## cubic CeRu₄Sb₁₂ in Im-3
PBE0 results
spin magnetic moment μS on the cerium atom: 1.03 μ_B